CuSb [P63/mmc, No. 194] was studied in DFT-r2SCAN, where its absorption of a small sphere in water (400 to 700 nm) equals 15 μm²/μm³ and its absorption of a small sphere in water (700 to 1350 nm) equals 1.8 μm²/μm³. Within DFT-r2SCAN, Zr3SiC2 [P63/mmc, No. 194] is found to have an absorption of a small sphere in water (400 to 700 nm) of 15 μm²/μm³ and an absorption of a small sphere in water (700 to 1350 nm) of 5.1 μm²/μm³.